Simulation summary

formula, space group, case, method, remark, result
MnAl₂O₄ (manganese aluminum oxide), "I4₁/amd, #141", "Pb_Al, on 1 of 8 sublattice sites", PBEsol, doubtful, total magnetic moment per cell 0.107 μB; maximum atom-resolved spin moment 4.753 μB
K2NiF4-type MnK₂F₄, -, "Vac_Mn⁰, periodic cell with 28 atoms", PBEsol, "doubtful: the moment doesn't fit the electron count, so bands are partly filled on this k-mesh", total magnetic moment per cell 3.689 μB; maximum atom-resolved spin moment 3.677 μB
Ga4TeSe3, P3m1, "Sb substituting for Se (site 6 of 6), 1 in 18", PBE+D3(BJ), doubtful, total magnetic moment per cell 0.121 μB; maximum atom-resolved spin moment 0.022 μB
Ge₃Si₃N₈, "R-3m, #166", "C_N (next to 2 Ge and 2 Si), 3.12% C substitution", PBE+D3, -, total magnetic moment per cell 1 μB; maximum atom-resolved spin moment 0.485 μB
CuAlSnO4, Imma, "N substituting for O (2-fold site), 12.5% N", HSEsol, -, total magnetic moment per cell 1.031 μB; maximum atom-resolved spin moment 0.351 μB
Ge₄P₂BrCl, -, "Te_Cl in a sheet, on 1 of 4 sublattice sites", PW91, "doubtful: the moment doesn't fit the electron count, so bands are partly filled on this k-mesh", total magnetic moment per cell 0.556 μB; maximum atom-resolved spin moment 0.090 μB
rock-salt KI, -, "Iᵢ⁰, periodic cell with 32 atoms", LDA, -, total magnetic moment per cell 1 μB; maximum atom-resolved spin moment 0.352 μB
hexagonal CdS, -, "Sb_S, on 1 of 18 sublattice sites", WC, doubtful, total magnetic moment per cell 0.999 μB
K₂PtBr₄ (potassium platinum bromide), "P4/mmm, #123", "Pt_Br⁰, +2.4% biaxial strain in the (001) plane of the ordered structure, 28-atom supercell", r²SCAN, -, total magnetic moment per cell 1 μB; maximum atom-resolved spin moment 0.660 μB
SiGe5N8, Pm, "C substituting for N (site 1 of 8), 1 in 16", r²SCAN+rVV10, -, total magnetic moment per cell 1 μB; maximum atom-resolved spin moment 0.411 μB
Pb₃ZrTi₂O₉ (lead zirconium titanium oxide), "P4mm, #99", "In_Pb (site 3 of 3), on 1 of 6 sublattice sites", HSE06, doubtful, total magnetic moment per cell 0.500 μB; maximum atom-resolved spin moment 0.112 μB
Ga₂In₂As₃Sb, "P3m1, #156", "Vac_In⁰ (next to 1 As and 3 Sb), periodic cell with 32 atoms", LDA, doubtful, total magnetic moment per cell 0.000 μB; maximum atom-resolved spin moment 0.000 μB
RbYF₄ (rubidium yttrium fluoride), "R-3m, #166", "Zr_Y, on 1 of 4 sublattice sites", PBEsol, -, total magnetic moment per cell 1 μB
InSbNi2O6, R3, "Zn substituting for Ni (site 1 of 2), 12.5% Zn", LDA, not the ground state, total magnetic moment per cell 14 μB; maximum atom-resolved spin moment 1.532 μB
Cd₂HgZnS₄ (cadmium mercury zinc sulfide), "P3m1, #156", "Ag_Hg, on 1 of 4 sublattice sites", PBEsol, "doubtful: the moment doesn't fit the electron count, so bands are partly filled on this k-mesh", total magnetic moment per cell 0.555 μB; maximum atom-resolved spin moment 0.092 μB
Rb₃Cs₃Cl₃IBr₂, "Cmm2, #35", "Te_Br, on 1 of 6 sublattice sites", LDA, -, total magnetic moment per cell 1 μB; maximum atom-resolved spin moment 0.804 μB
C, -, "N_C in a sheet, on 1 of 32 sublattice sites", PBE, "doubtful: the moment doesn't fit the electron count, so bands are partly filled on this k-mesh", total magnetic moment per cell 0.556 μB; maximum atom-resolved spin moment 0.049 μB
inverse spinel SnMg₂O₄, "Imma, #74", "Ga_Sn, on 1 of 4 sublattice sites", r²SCAN+rVV10, doubtful, total magnetic moment per cell 0.000 μB; maximum atom-resolved spin moment 0.000 μB
K₂Hg₂BiSb (potassium mercury bismuth antimonide), "P-6m2, #187", "Hg_Bi⁰, periodic cell with 24 atoms", HSE06+D3(BJ), doubtful, total magnetic moment per cell 0.500 μB; maximum atom-resolved spin moment 0.045 μB
GeSi₅N₈, "I-4, #82", "Vac_Si⁰ (site 1 of 2), periodic cell with 28 atoms", LDA, -, total magnetic moment per cell 4 μB; maximum atom-resolved spin moment 0.386 μB
V2MoO8, -, "Hf substituting for V (site 2 of 2) in a sheet, 1 in 6", r²SCAN, -, total magnetic moment per cell 1 μB; maximum atom-resolved spin moment 0.772 μB
cubic Mg₂Ge, -, "Vac_Mg⁰, periodic cell with 24 atoms", PBE, -, total magnetic moment per cell 0.002 μB; maximum atom-resolved spin moment 0.000 μB
W₂Se₃Te, "P3m1, #156", "P_Te, 25% P substitution", HSE06, doubtful, total magnetic moment per cell 0.500 μB; maximum atom-resolved spin moment 0.105 μB
MgZnO₂ (magnesium zinc oxide), "Cm, #8", "Vac_Zn⁰ (site 1 of 4), periodic cell with 32 atoms", r²SCAN+D3(BJ)-ATM, -, total magnetic moment per cell 2 μB; maximum atom-resolved spin moment 0.495 μB